Computed values

KCuMnF6 (C2/c) was studied in r2SCAN meta-GGA (remark: the magnetic order is undecided), where its largest local moment equals 3.17 μ_B, its saturation magnetisation μ_0M_s equals 0.00 T and its energy of the lowest non-ferromagnetic order relative to the ferromagnetic state equals -45 meV per magnetic atom. Within r2SCAN+U, AgNiF3 (R-3) (remark: the magnetic order is undecided) is found to have a largest local moment of 1.74 μ_B, a saturation magnetisation μ_0M_s of 0.35 T and an energy of the lowest non-ferromagnetic order relative to the ferromagnetic state of -0.3 meV per magnetic atom. MnPtSTe2 (P-3m1, trigonal) was studied in r2SCAN+rVV10, where its largest local moment equals 4.01 μ_B, its saturation magnetisation μ_0M_s equals 0.00 T, its modulus of the electron spin polarization P(EF) equals 0.0 % and its energy of the lowest non-ferromagnetic order relative to the ferromagnetic state equals -219 meV per magnetic atom. CdF2MnO (I212121, orthorhombic) was studied in r2SCAN meta-GGA, where its largest local moment equals 4.04 μ_B, its saturation magnetisation μ_0M_s equals 0.00 T and its energy of the lowest non-ferromagnetic order relative to the ferromagnetic state equals -51 meV per magnetic atom.